v2-sregTM gives the (001) surface of Ir2Rh (Immm) (16.2 Å film) a work function φ of 4.86 eV.